Simulation summary

Within r2SCAN+D3(BJ), AgGaCl4 (P-1, triclinic) (remark: doubtful) is found to have a directionally averaged hole effective mass (harmonic mean) of 5.499 m_0.

When GaP (sphalerite, F-43m) at ambient pressure is measured, the hole mass is 0.67 m_e. wurtzite GaP (under an applied pressure of 6 GPa) was studied in GLLB-SC, where its directionally averaged hole effective mass (harmonic mean) equals 0.321 m_0.

Within r2SCAN+D4, C2H8N4O3 (P21/c) (remark: doubtful) is found to have a directionally averaged hole effective mass (harmonic mean) of 5.131 m_0.

NiAs-type MgTe (P6_3/mmc, hexagonal) (+1% strain along [1-100], no Poisson relaxation) was studied in r2SCAN, where its directionally averaged hole effective mass (harmonic mean) equals 0.342 m_0, its strain energy E_s equals 0.679 meV atom⁻¹ and its longitudinal stress in uniaxial tension (+) or compression (−) equals 0.831 GPa.